* MoPbBa2O6 [C2/m]: TASK electron effective mass m* 0.71 m_0
* AlGa3P2SbAs [P1], external pressure of 4 GPa: r²SCAN electron effective mass m* 0.19 m_0
* BeCd3S2Te2 [Pm], (001) biaxial strain, ε = -0.75%: HSE electron effective mass m* 0.18 m_0
* C4H10N4Se2 [P21/c]: r2SCAN+D3(BJ)-ATM electron effective mass m* 1.13 m_0